Simulation summary

Q: What does hybrid DFT (HSE06) give for a Hf vacancy in o-HfO2 [Pca2_1] (net spin 1 μB at charge -3 and 0 μB at charge -4, in a metastable form at charge -4) (remark: one charge is never the lowest (negative U); such values missed their lab check)?
A: The structural relaxation energy of the q = -3 state from the atomic positions of the q = -4 state is 1.37 eV, the Huang-Rhys parameter for charge state -3, from the relaxed geometry of charge state -4 is 42, the effective vibrational quantum ħΩ at charge -3 along the generalized coordinate Q between charge states -3 and -4 is 28 meV, the structural relaxation energy of the q = -4 state from the atomic positions of the q = -3 state is 1.70 eV, the Huang-Rhys parameter for charge state -4, from the relaxed geometry of charge state -3 is 51 and the effective vibrational quantum ħΩ at charge -4 along the generalized coordinate Q between charge states -3 and -4 is 30 meV.